Simulation summary

r2SCAN gives a regular As-As bond near the Al2O3/As-terminated In0.5Ga0.5As(001) interface (1.2 Å into the In0.5Ga0.5As from interface 2, the lower As-terminated (001) face of In0.5Ga0.5As against Al2O3, at a site bonded to 1 Al + 1 As + 1 Ga + 1 In) (remark: one site in one model; one charge is only metastable; a lower state of another sort isn't counted; includes a wider rearrangement of the stack; the same calculation in HSE06 missed its lab check) a Fermi level position above the In0.5Ga0.5As VBM where the stable charge state changes between +1 and 0 of -0.40 eV.